{"formula": "A15 IrNb3", "xc": "rev-vdW-DF2", "electronic density of states near the Fermi level (within about 0.4 eV) [states/eV per atom]": 0.784}
{"formula": "NiFe3Mn3", "sg": "R3m", "xc": "BEEF-vdW", "electronic density of states near the Fermi level (within about 0.4 eV) [states/eV per atom]": 1.277, "degree of spin polarisation around EF [%]": 16.13, "maximum local spin moment [μ_B]": 3.032}
{"formula": "La4InTe3", "sg": "I4/mmm", "case": "Ga substituting for In, 1 in 4", "xc": "hybrid DFT (HSE06)", "electronic density of states near the Fermi level (within about 0.4 eV) [states/eV per atom]": 0.334}
{"formula": "Mg2YCu2Ge2", "sg": "R-3m", "case": "Sb substituting for Ge, 1 in 8", "xc": "DFT (r2SCAN)", "electronic density of states near the Fermi level (within about 0.4 eV) [states/eV per atom]": 0.216}
{"formula": "Ta4Zr2C5Si", "sg": "Pm", "case": "neutral nitrogen interstitial (N_{i}), supercell of 24 atoms", "xc": "hybrid DFT (HSE06)", "electronic density of states near the Fermi level (within about 0.4 eV) [states/eV per atom]": 0.254}
{"formula": "AlTa", "sg": "I41/amd", "xc": "HSEsol", "electronic density of states near the Fermi level (within about 0.4 eV) [states/eV per atom]": 0.445}
{"formula": "Mo3Zr3N4", "sg": "R32", "xc": "r2SCAN-L", "electronic density of states near the Fermi level (within about 0.4 eV) [states/eV per atom]": 0.506}
{"formula": "PtSc3C", "sg": "Imma", "case": "neutral platinum-on-scandium antisite defect (Pt_{Sc}) (15-fold site), supercell of 30 atoms", "xc": "DFT-PBEsol", "electronic density of states near the Fermi level (within about 0.4 eV) [states/eV per atom]": 0.699}
{"formula": "Ga6Cu6Y", "sg": "C2/m", "case": "mercury dopant on a gallium site (Hg_{Ga}) (site 3 of 3), 1 out of 12", "xc": "hybrid DFT (HSE06)", "electronic density of states near the Fermi level (within about 0.4 eV) [states/eV per atom]": 0.215}
{"formula": "Al4Fe5Si", "sg": "P4/mmm", "case": "neutral silicon-on-aluminum antisite defect (Si_{Al}) (8-fold site), supercell of 40 atoms", "xc": "DFT (r2SCAN)", "electronic density of states near the Fermi level (within about 0.4 eV) [states/eV per atom]": 0.779, "degree of spin polarisation around EF [%]": -52.64, "maximum local spin moment [μ_B]": 1.085}
{"formula": "Al4RhYGe2", "sg": "R-3m", "xc": "rev-vdW-DF2", "electronic density of states near the Fermi level (within about 0.4 eV) [states/eV per atom]": 0.271}
{"formula": "Ca2AgGa6Sn", "sg": "P-4m2", "case": "neutral Ca vacancy, 30-atom cell", "xc": "hybrid DFT (HSE06)", "electronic density of states near the Fermi level (within about 0.4 eV) [states/eV per atom]": 0.225}
{"formula": "Al7Ag", "sg": "R-3m", "xc": "mBEEF", "electronic density of states near the Fermi level (within about 0.4 eV) [states/eV per atom]": 0.340}
{"formula": "InSc", "sg": "P4/mmm", "case": "neutral scandium-on-indium antisite defect (Sc_{In}), supercell of 32 atoms", "xc": "WC", "electronic density of states near the Fermi level (within about 0.4 eV) [states/eV per atom]": 0.961}
{"formula": "CoTiP", "sg": "Pnma", "xc": "DFT (r2SCAN)", "electronic density of states near the Fermi level (within about 0.4 eV) [states/eV per atom]": 0.420}
{"formula": "TlAlGaHf", "sg": "F222", "xc": "DFT (LDA)", "electronic density of states near the Fermi level (within about 0.4 eV) [states/eV per atom]": 0.287}
{"formula": "ScY2MgC", "sg": "P4/mmm", "case": "neutral vacant yttrium site (Vac_{Y}), supercell of 30 atoms", "xc": "hybrid DFT (HSE06)", "electronic density of states near the Fermi level (within about 0.4 eV) [states/eV per atom]": 0.695}
{"formula": "V15W", "sg": "Cmmm", "case": "Ti substituting for V (site 4 of 7), 3.33% Ti", "xc": "DFT-PBEsol", "electronic density of states near the Fermi level (within about 0.4 eV) [states/eV per atom]": 1.559}
{"formula": "Rh3Pb", "sg": "Fmmm", "xc": "hybrid DFT (HSE06)", "electronic density of states near the Fermi level (within about 0.4 eV) [states/eV per atom]": 0.805, "shear modulus (VRH average) [GPa]": 45.14, "Hill-averaged Young's modulus [GPa]": 126.5, "isotropic Poisson ratio (VRH)": 0.401, "isotropic aggregate VP [km s⁻¹]": 4.445, "aggregate shear-wave velocity VS [km s⁻¹]": 1.810}
{"formula": "Ni5GeS2", "sg": "I4/mmm", "case": "oxygen dopant on a sulfur site (O_{S}), 1 out of 8", "xc": "DFT (r2SCAN)", "remark": "doubtful: the cells may be in different spin or electronic states, so their differences needn't come from the stated change", "electronic density of states near the Fermi level (within about 0.4 eV) [states/eV per atom]": 0.507, "total magnetic moment per cell [μ_B]": 5.535}
{"formula": "AlGa2N2As", "sg": "Imm2", "case": "magnesium dopant on an aluminum site (Mg_{Al}), 1 out of 5", "xc": "hybrid DFT (HSE06)", "electronic density of states near the Fermi level (within about 0.4 eV) [states/eV per atom]": 0.082}
{"formula": "W2MoSiC4", "sg": "P3m1", "case": "Ge substituting for C (next to 3 Mo and 1 W), 1 in 16", "xc": "r2SCAN+SOC", "electronic density of states near the Fermi level (within about 0.4 eV) [states/eV per atom]": 0.429}
{"formula": "trigonal gadolinium trihydride", "case": "neutral vacant hydrogen site (Vac_{H}) (9-fold site), supercell of 24 atoms", "xc": "DFT-PBEsol", "electronic density of states near the Fermi level (within about 0.4 eV) [states/eV per atom]": 0.203, "total magnetic moment per cell [μ_B]": 42.8, "maximum local spin moment [μ_B]": 6.872}
{"formula": "HfCoNiGa", "sg": "F-43m", "case": "Al substituting for Ga, 1 in 8", "xc": "DFT-PBEsol", "electronic density of states near the Fermi level (within about 0.4 eV) [states/eV per atom]": 0.795, "total magnetic moment per cell [μ_B]": 0.725, "maximum local spin moment [μ_B]": 0.076}